Simulation summary

* KZnAuTe2 (No. 67): r²SCAN+rVV10 electrons per atom (filled shells, K 3p) 6.0, band centre from the valence band top (filled shells, K 3p) -14.87 eV, electrons per atom (filled shells, Zn 3d) 10, band centre from the valence band top (filled shells, Zn 3d) -7.23 eV, electrons per atom (filled shells, Au 5d) 9.8, band centre from the valence band top (filled shells, Au 5d) -3.50 eV
* Zr2NiCu3Si4 (No. 115): DFT (r2SCAN) absorption of a small sphere in water (400 to 700 nm) 13 μm²/μm³, absorption of a small sphere in water (700 to 1350 nm) 4.8 μm²/μm³
* Na4EuGe2Te6 (No. 5): r²SCAN+rVV10 shifted to the HSE06 gap calculated onset above band gap 0.09 eV, onset of direct absorption at 10 per μm 2.00 eV, direct absorption at 589 nm 11 per μm, efficiency of an ideal solar cell 0.5 μm thick by direct absorption 26.0 %
* AcUHfS6 (No. 163): r²SCAN+rVV10 nearest neighbours (Hf–S) 2.54 Å, nearest neighbours (U–S) 2.61 Å, nearest neighbours (Ac–S) 2.99 Å
* Y2MnIr2 (Immm): DFT (r2SCAN) mean Bader charge (Y) 1.68 e, mean Bader charge (Mn) 0.39 e, mean Bader charge (Ir) -1.87 e
* MgRh2P (No. 62): DFT (r2SCAN) permittivity at 633 nm (ε1) -0.62, permittivity at 633 nm (ε2) 16
* Ba3In2O5F2 (No. 139): hybrid DFT (HSE06) calculated least direct gap 4.29 eV, calculated band gap with spin-orbit coupling 3.22 eV
* Ta2Nb3In (No. 123): DFT (r2SCAN) elastic constant (C11) 241 GPa, elastic constant (C12) 137 GPa, elastic constant (C13) 131 GPa, elastic constant (C33) 227 GPa, elastic constant (C44) 50.7 GPa, elastic constant (C66) 75.2 GPa
* NiIrAs6 (No. 12): DFT (r2SCAN) plasma frequency 2.22 eV, rms Fermi velocity 2.94 ×10⁵ m/s, resistivity times mean free path 32.4 ×10⁻¹⁶ Ω m², lowest plasma frequency 1.99 eV, highest plasma frequency 2.40 eV, resistivity times mean free path along best axis 26.0 ×10⁻¹⁶ Ω m²
* Pt12Ga3Sn (No. 123): DFT (r2SCAN) states at the Fermi level 0.55 per eV per atom
* ScZrV2Sb2 (No. 107): DFT (r2SCAN) (remark: With all its spins parallel, the crystal lies 164 meV per spin above this order in r2SCAN, which is far less than in the model. So its spins don't follow the model, and none of these values can be relied on) Neel temperature 944 K, mean field temperature 1580 K, Curie Weiss temperature -1890 K, magnon bandwidth 518 meV, fastest magnon speed 160 km/s, slowest magnon speed 100 km/s
* Zr4Zn3 (No. 139): DFT (r2SCAN) electrons per atom (filled shells, Zr 4d) 3.3, band centre from the Fermi level (filled shells, Zr 4d) -1.54 eV, electrons per atom (filled shells, Zn 3d) 9.9, band centre from the Fermi level (filled shells, Zn 3d) -7.42 eV